DFT results

Crystal  Symmetry  Theory  Result  observed
MoOCl4 (molybdenum oxytetrachloride)  #79  r²SCAN+rVV10  volumetric mass density 3.06 g/cm^3; E_compound − E_competing phases -40 meV/atom; cohesive energy 3.67 eV atom⁻¹  -
AgSbTe2  I-42d  r²SCAN+rVV10  net magnetization 0.0 μ_B/atom  -
Na2Sn2O3  I213  r²SCAN+rVV10  net magnetization 0.0 μ_B/atom  -
LiGdO2  #14  r2SCAN  volumetric mass density 6.43 g/cm^3; cohesive energy 5.83 eV atom⁻¹  -
Rb2GeTe2S  C2/m  HSEsol  net magnetization 0.0 μ_B/atom  -
ScV2B4  Immm  r2SCAN  mean atomic volume 9 A^3/atom  -
AgInS2  Pna21  r2SCAN  volumetric mass density 4.83 g/cm^3; E_compound − E_competing phases -31 meV/atom; cohesive energy 3.37 eV atom⁻¹  AgInS2 (chalcopyrite, I-42d): density 5 g/cm³ (low-temperature form)
Na4NpO5  #87  r2SCAN  bulk modulus B 56 GPa  -